{"formula": "trigonal YInVCl6", "sg": "P-31c, No. 163", "xc": "r²SCAN+U+rVV10", "largest local spin moment inside an integration sphere [Bohr magnetons]": 2.50}
{"formula": "HfRuAl", "sg": "P-62m", "xc": "r2SCAN meta-GGA", "Hf 5d projected DOS at the Fermi level (states/eV per Hf atom)": 0.80, "Ru 4d projected DOS at the Fermi level (states/eV per Ru atom)": 0.47, "Al 3p projected DOS at the Fermi level (states/eV per Al atom)": 0.50}